First-principles data

Within DFT-r2SCAN, a free-standing wire, 0.86 nm across and running along [001], of PdSi [Pnma] (24 atoms per unit cell, composition Pd₁₂Si₁₂) (remark: this method missed its lab check on elements' work functions; partly reconstructed from the ideal cut) is found to have a Φ of 4.79 eV.

Within DD-PBE0 on HSE06 geometries, an Os dopant on a Si site in β-Si₃N₄ [P6₃/m] (charge +2, spin 1, about Cs symmetry, nucleus: N with 2 Si at 1.76 to 1.79 Å and 1 Os at 1.86 Å, 1.86 Å from the atom with the most spin, mean of 2 alike) (remark: the ground state is unsure) is found to have an isotropic part of the nitrogen-14 hyperfine tensor of 2.11 MHz, a nitrogen-14 anisotropic hyperfine parameter (A∥ − a)/2 of 4.85 MHz and a net spin within the atom's Voronoi cell of 0.214 electrons.